Calculated properties

r2SCAN predicts that Cu2ZnGa [Pmmn] has a perceptual lightness L* of 79, a CIELAB a* (+ red, − green) of -5, a CIELAB b* of -7 and a CIELAB chroma of 9.